Calculated properties

Q: What does DFT-LDA give for HfO2:Mg (6.25 cat%) in the monoclinic P21/c phase with compensating V_O on 3.12% of sites (epitaxially strained to the (111) plane of the polar phase at 0% biaxial strain, in its own lowest-energy orientation, single Hf30Mg2O62 SQS) (remark: not checked against measurements; the monoclinic phase is strongly distorted)?
A: The pseudocubic short-axis length is 5.021 Å, the median of the three pseudocubic lattice parameters is 5.080 Å and the length of the longest pseudocubic cell edge is 5.243 Å.